DFT results

Task: estimate the PET-OMat-S (machine-learned potential) result for Nb2Cu3 (space group P4/nmm, #129).
Answer: elastic constant C44 78.50 GPa, Poisson's ratio (Hill average) 0.380, longitudinal speed of sound in a polycrystal 4.843 km/s, transverse speed of sound in a polycrystal 2.128 km/s and elastic Debye temperature 293.4 K

Task: estimate the r²SCAN result for Pd7PbP2 (space group I4/mmm, #139) (-1.2% isotropic strain within the (001) plane).
Answer: volume 15.8 Å³ per atom

Task: estimate the SevenNet-l3i5 (machine-learned potential) result for UPTe (space group P4/nmm, #129) (remark: doubtful: it relaxed to a cell whose proportions differ from the given one's by over 8%).
Answer: lowest optical phonon at the zone centre (negative if imaginary) -57.56 cm⁻¹

Q: What does PBEsol+DMFT give for WMo2Se6 (space group P-6m2) (-1.5% biaxial strain in the (0001) plane)?
A: The largest lasting moment of a d shell in the paramagnet is 0.057 μB and the largest instantaneous moment of a d shell is 1.744 μB.

Q: What does r²SCAN give for V2Au2Al3Ga (space group Fmmm, #69)?
A: The formation energy is -0.31 eV per atom.

Q: What does CHGNet 0.3.0 (machine-learned potential) give for a sheet of HfZrS2Te2 (+1.5% uniaxial strain in its plane, at right angles to a shortest lattice vector)?
A: The lowest optical phonon at the zone centre (negative if imaginary) is -30.92 cm⁻¹.

Q: What does PET-OMat-S (machine-learned potential) give for FeCoCd (space group P63/mmc)?
A: The elastic constant C11 is -183.5 GPa, the elastic constant C12 is 512.8 GPa, the elastic constant C13 is 35.46 GPa, the elastic constant C33 is 295.9 GPa and the elastic constant C44 is 7.80 GPa.

Task: estimate the OFR2 result for Ni2CuSn2 (space group P3m1, #156).
Answer: formation energy -0.17 eV per atom

Task: estimate the PBEsol+SOC result for elpasolite Cs2KCrF6.
Answer: net magnetic moment 0.30 μB per atom

Q: What does LDA give for stannite Cu2CdSiTe4 (-4.5% isotropic strain within the (100) plane)?
A: The energy relative to the unstrained cell is 23.65 meV/atom and the mean in-plane stress, positive in tension is -3.172 GPa.

Q: What does r2SCAN-L give for Na2LaYSe4 (space group P2/m, #10)?
A: The volume is 26.7 Å³ per atom.

Q: What does r²SCAN give for W6NiGa (space group Pm-3, #200)?
A: The lattice constant a is 4.936 Å, the density is 17.01 g/cm³, the mean distance to the nearest neighbour is 2.539 Å, the shortest distance from W to its first shell of neighbours is 2.465 Å and the longest distance from W to its first shell of neighbours is 3.022 Å.

Task: estimate the r2SCAN+D4 result for C4H4GaI3N2 (space group P-1, #2) (-3.6% isotropic strain within the (010) plane).
Answer: theoretical smallest direct gap 2.451 eV

Task: estimate the r2SCAN+SOC result for Zr4TaC4 (space group I4/m, #87) (remark: doubtful: it includes the strain energy of another functional's geometry).
Answer: formation energy -0.92 eV per atom

Q: What does SOGGA11 give for HfSc3Ru6Ni2 (space group R3m)?
A: The density of states within about 0.4 eV of the Fermi level is 0.944 states/eV per atom.

Q: What does GGA-PBEsol give for cubic BaMoO3?
A: The volume is 12.9 Å³ per atom.

Task: estimate the MACE-MPA-0 (machine-learned potential) result for Ca4AgGeN2 (space group Amm2) (remark: without LO-TO splitting).
Answer: highest zone-center phonon frequency 408 cm⁻¹

Q: What does GGA-PBEsol give for PbHg3SSe3 (space group P3m1, #156) (-4.5% isotropic strain within the (0001) plane)?
A: The volume is 28.6 Å³ per atom.

Q: What does r²SCAN give for Fe2Co2Cu5Au3 (space group Cm) (on the lattice of Fe2Co2Ni5Au3)?
A: The density of states within about 0.4 eV of the Fermi level is 0.525 states/eV per atom, the spin polarisation near the Fermi level is -49.86 % and the largest spin moment on one atom is 3.116 μB.

Q: What does LDA give for spinel magnesium indium selenide (remark: doubtful: it includes the strain energy of another functional's geometry)?
A: The formation energy is -0.75 eV per atom.

Q: What does M06-SX give for SnSb2O6 (space group C2/c, #15) (-0.8% isotropic strain within the (001) plane)?
A: The theoretical smallest direct gap is 0.681 eV.

Task: estimate the GGA-PBEsol result for MnNi5Ga6 (space group Immm, #71) (-2% isotropic strain within the (001) plane) (remark: not the ground state).
Answer: density of states within about 0.4 eV of the Fermi level 0.525 states/eV per atom, spin polarisation near the Fermi level 0.35 %, largest spin moment on one atom 1.370 μB, energy relative to the unstrained cell 8.388 meV/atom and mean in-plane stress, positive in tension -5.894 GPa

Task: estimate the GGA-PBEsol result for a nanosheet of Sn2HfS6.
Answer: electron affinity 5.63 eV

Q: What does GGA-PBEsol give for NbMn2Ga (space group Fm-3m, #225) (cell parameters taken from MoMn2Ga)?
A: The elastic constant C12 is 211.1 GPa, the elastic constant C44 is 146.5 GPa, the largest spin moment on one atom is 1.131 μB, the Poisson's ratio (Hill average) is 0.311, the longitudinal speed of sound in a polycrystal is 6.737 km/s and the transverse speed of sound in a polycrystal is 3.530 km/s.